Calculated properties

intermetallic TiNbMoZn (space group P4mm, #99)
functional: r2SCAN
titanium 3d occupation number per atom: 3.0
barycentre of the filled part of the Ti 3d band referenced to the Fermi energy: -1.52 eV
niobium 4d occupation number per atom: 4.4
barycentre of the filled part of the Nb 4d band referenced to the Fermi energy: -2.05 eV
molybdenum 4d occupation number per atom: 5.4
barycentre of the filled part of the Mo 4d band referenced to the Fermi energy: -1.98 eV

CaZn3Al (space group I4mm)
functional: r2SCAN
zinc 3d occupation number per atom: 10
barycentre of the filled part of the Zn 3d band referenced to the Fermi energy: -7.45 eV
aluminum 3p occupation number per atom: 3.4
barycentre of the filled part of the Al 3p band referenced to the Fermi energy: -2.41 eV

intermetallic LaYNi2Ga2 (space group P-3m1, #164)
functional: r2SCAN
lanthanum 5d occupation number per atom: 2.1
barycentre of the filled part of the La 5d band referenced to the Fermi energy: -2.17 eV
lanthanum 4f occupation number per atom: 0.2
barycentre of the filled part of the La 4f band referenced to the Fermi energy: -1.35 eV
yttrium 4d occupation number per atom: 2.1
barycentre of the filled part of the Y 4d band referenced to the Fermi energy: -2.50 eV

intermetallic Sc5RuGa4 (space group P4/mmm, #123)
functional: r2SCAN
gallium 4p occupation number per atom: 2.4
barycentre of the filled part of the Ga 4p band referenced to the Fermi energy: -2.59 eV

C11H15CuN3O5 (space group P-1, #2)
functional: r2SCAN+rVV10
nitrogen 2p occupation number per atom: 4.0
band center ε_2p − E_VBM of occupied N states: -5.51 eV
hydrogen 1s occupation number per atom: 0.6
band center ε_1s − E_VBM of occupied H states: -6.52 eV
copper 3d occupation number per atom: 9.2
band center ε_3d − E_VBM of occupied Cu states: -2.31 eV

intermetallic NbIrGa (space group P-62m, #189)
functional: r2SCAN
gallium 4p occupation number per atom: 2.3
barycentre of the filled part of the Ga 4p band referenced to the Fermi energy: -4.00 eV

Gd2AsCl2 (space group P-3m1, #164)
functional: r2SCAN+rVV10
arsenic 4p occupation number per atom: 3.8
barycentre of the filled part of the As 4p band referenced to the Fermi energy: -3.29 eV
chlorine 3p occupation number per atom: 5.4
barycentre of the filled part of the Cl 3p band referenced to the Fermi energy: -5.85 eV

Cu2CdSnTe3Se (space group Cm, #8)
functional: r2SCAN+rVV10
tin 5p occupation number per atom: 2.2
tellurium 5s occupation number per atom: 1.8
band center ε_5s − E_VBM of occupied Te states: -11.75 eV
tellurium 5p occupation number per atom: 4.6
band center ε_5p − E_VBM of occupied Te states: -3.20 eV
selenium 4p occupation number per atom: 4.8

intermetallic La2ScZn3 (space group P6_3/mmc, #194)
functional: r2SCAN
lanthanum 5d occupation number per atom: 2.8
barycentre of the filled part of the La 5d band referenced to the Fermi energy: -1.43 eV
lanthanum 4f occupation number per atom: 0.2
barycentre of the filled part of the La 4f band referenced to the Fermi energy: -0.88 eV
scandium 3d occupation number per atom: 1.9
barycentre of the filled part of the Sc 3d band referenced to the Fermi energy: -1.06 eV

intermetallic Ca4Ga2Al (space group R-3m, #166)
functional: r2SCAN
gallium 4s occupation number per atom: 1.6
barycentre of the filled part of the Ga 4s band referenced to the Fermi energy: -5.82 eV
gallium 4p occupation number per atom: 3.3
barycentre of the filled part of the Ga 4p band referenced to the Fermi energy: -1.17 eV
aluminum 3p occupation number per atom: 2.5
barycentre of the filled part of the Al 3p band referenced to the Fermi energy: -1.73 eV

PdRhGeO6 (space group P4_2nm, #102)
functional: r2SCAN
germanium 4p occupation number per atom: 0.9
band center ε_4p − E_VBM of occupied Ge states: -6.07 eV
oxygen 2p occupation number per atom: 4.9
band center ε_2p − E_VBM of occupied O states: -4.17 eV

Hf3Zr3IrSb2 (hafnium zirconium iridium antimonide) (space group P-62m, #189)
functional: r2SCAN
antimony 5s occupation number per atom: 1.4
barycentre of the filled part of the Sb 5s band referenced to the Fermi energy: -10.33 eV
antimony 5p occupation number per atom: 3.6
barycentre of the filled part of the Sb 5p band referenced to the Fermi energy: -3.71 eV

MoCr4Pt (space group F-43m)
functional: r2SCAN
molybdenum 4d occupation number per atom: 5.3
barycentre of the filled part of the Mo 4d band referenced to the Fermi energy: -2.29 eV
chromium 3d occupation number per atom: 5.1
barycentre of the filled part of the Cr 3d band referenced to the Fermi energy: -2.25 eV
platinum 5d occupation number per atom: 8.8
barycentre of the filled part of the Pt 5d band referenced to the Fermi energy: -4.22 eV

Ba2Pd6AuB (barium palladium gold boride) (space group R-3m, #166)
functional: r2SCAN
barium 5p occupation number per atom: 6.0
barycentre of the filled part of the Ba 5p band referenced to the Fermi energy: -13.46 eV
palladium 4d occupation number per atom: 9.4
barycentre of the filled part of the Pd 4d band referenced to the Fermi energy: -2.72 eV
gold 5d occupation number per atom: 9.7
barycentre of the filled part of the Au 5d band referenced to the Fermi energy: -4.39 eV

HfTaCo2H6 (hafnium tantalum cobalt hydride) (space group Amm2, #38)
functional: r2SCAN
hydrogen 1s occupation number per atom: 1.1
barycentre of the filled part of the H 1s band referenced to the Fermi energy: -7.55 eV

LiGa(SeO3)2 (space group I-42d, #122)
functional: r2SCAN
gallium 4s occupation number per atom: 0.5
band center ε_4s − E_VBM of occupied Ga states: -6.54 eV
gallium 4p occupation number per atom: 0.8
band center ε_4p − E_VBM of occupied Ga states: -4.51 eV
selenium 4p occupation number per atom: 2.1
band center ε_4p − E_VBM of occupied Se states: -4.52 eV

NiRuP6 (nickel ruthenium phosphide) (space group C2/m, #12)
functional: r2SCAN
nickel 3d occupation number per atom: 8.7
barycentre of the filled part of the Ni 3d band referenced to the Fermi energy: -3.44 eV
ruthenium 4d occupation number per atom: 7.4
barycentre of the filled part of the Ru 4d band referenced to the Fermi energy: -2.94 eV
phosphorus 3p occupation number per atom: 3.4
barycentre of the filled part of the P 3p band referenced to the Fermi energy: -4.49 eV

Cs4MnAs2Cl12 (space group R-3m, #166)
functional: r2SCAN+U+rVV10
arsenic 4p occupation number per atom: 2.2
chlorine 3p occupation number per atom: 5.5
band center ε_3p − E_VBM of occupied Cl states: -2.51 eV

DyCr2Ge2 (dysprosium chromium germanide) (space group I4/mmm, #139)
functional: r2SCAN
dysprosium 5d occupation number per atom: 2.2
barycentre of the filled part of the Dy 5d band referenced to the Fermi energy: -2.49 eV
chromium 3d occupation number per atom: 5.0
barycentre of the filled part of the Cr 3d band referenced to the Fermi energy: -2.01 eV
germanium 4s occupation number per atom: 1.3
barycentre of the filled part of the Ge 4s band referenced to the Fermi energy: -9.22 eV

CsAt (caesium astatide) (space group Pm-3m, #221)
functional: r2SCAN+rVV10
cesium 5p occupation number per atom: 6.0
band center ε_5p − E_VBM of occupied Cs states: -7.77 eV
astatine 6p occupation number per atom: 5.7
band center ε_6p − E_VBM of occupied At states: -0.78 eV

La2Au3Sb (space group Pmm2)
functional: r2SCAN
lanthanum 5d occupation number per atom: 2.1
barycentre of the filled part of the La 5d band referenced to the Fermi energy: -2.78 eV
lanthanum 4f occupation number per atom: 0.2
barycentre of the filled part of the La 4f band referenced to the Fermi energy: -2.04 eV
gold 5d occupation number per atom: 9.6
barycentre of the filled part of the Au 5d band referenced to the Fermi energy: -4.87 eV

SiP2O7 (silicon diphosphate) (space group P2_1/c, #14)
functional: r2SCAN
silicon 3p occupation number per atom: 1.0
band center ε_3p − E_VBM of occupied Si states: -7.40 eV
phosphorus 3p occupation number per atom: 1.1
band center ε_3p − E_VBM of occupied P states: -6.47 eV
oxygen 2p occupation number per atom: 5.0
band center ε_2p − E_VBM of occupied O states: -3.56 eV

SrYb(OH)2Br2 (space group P3m1, #156)
functional: r2SCAN
hydrogen 1s occupation number per atom: 0.3
band center ε_1s − E_VBM of occupied H states: -9.47 eV
bromine 4p occupation number per atom: 5.5
band center ε_4p − E_VBM of occupied Br states: -5.81 eV

YW2Si2C (space group P4/mmm)
functional: r2SCAN
yttrium 4d occupation number per atom: 2.1
barycentre of the filled part of the Y 4d band referenced to the Fermi energy: -3.41 eV
tungsten 5d occupation number per atom: 5.0
barycentre of the filled part of the W 5d band referenced to the Fermi energy: -3.53 eV
silicon 3p occupation number per atom: 2.9
barycentre of the filled part of the Si 3p band referenced to the Fermi energy: -4.12 eV

intermetallic Fe2Pt8Zn (space group C2/m, #12)
functional: r2SCAN
iron 3d occupation number per atom: 6.4
barycentre of the filled part of the Fe 3d band referenced to the Fermi energy: -3.90 eV
platinum 5d occupation number per atom: 9.0
barycentre of the filled part of the Pt 5d band referenced to the Fermi energy: -3.50 eV
zinc 3d occupation number per atom: 10
barycentre of the filled part of the Zn 3d band referenced to the Fermi energy: -7.30 eV

Ba3Pt2Sb4 (barium platinum antimonide) (space group C2/m, #12)
functional: r2SCAN+rVV10
barium 5p occupation number per atom: 6.0
barycentre of the filled part of the Ba 5p band referenced to the Fermi energy: -13.88 eV
platinum 5d occupation number per atom: 9.2
barycentre of the filled part of the Pt 5d band referenced to the Fermi energy: -3.34 eV
antimony 5s occupation number per atom: 1.8
barycentre of the filled part of the Sb 5s band referenced to the Fermi energy: -9.56 eV

HfTcRhSn (space group F-43m)
functional: r2SCAN
tin 5s occupation number per atom: 1.2
barycentre of the filled part of the Sn 5s band referenced to the Fermi energy: -9.25 eV
tin 5p occupation number per atom: 2.7
barycentre of the filled part of the Sn 5p band referenced to the Fermi energy: -4.57 eV

Sr2Mn3As2O2 (space group I4/mmm)
functional: r2SCAN
oxygen 2p occupation number per atom: 5.3
barycentre of the filled part of the O 2p band referenced to the Fermi energy: -4.84 eV

intermetallic LaPd4Cu2 (space group I4/mmm, #139)
functional: r2SCAN
copper 3d occupation number per atom: 9.8
barycentre of the filled part of the Cu 3d band referenced to the Fermi energy: -2.38 eV

NOClF4 (space group I4cm, #108)
functional: r2SCAN+rVV10
fluorine 2p occupation number per atom: 5.4
band center ε_2p − E_VBM of occupied F states: -2.61 eV

cubic Mn3B7O13Br boracite
functional: r2SCAN+U
bromine 4p occupation number per atom: 5.7
band center ε_4p − E_VBM of occupied Br states: -2.32 eV

intermetallic Hf2ZrAu (space group P4/mmm, #123)
functional: r2SCAN
hafnium 5d occupation number per atom: 3.0
barycentre of the filled part of the Hf 5d band referenced to the Fermi energy: -1.85 eV
zirconium 4d occupation number per atom: 3.2
barycentre of the filled part of the Zr 4d band referenced to the Fermi energy: -1.48 eV
gold 5d occupation number per atom: 9.5
barycentre of the filled part of the Au 5d band referenced to the Fermi energy: -5.47 eV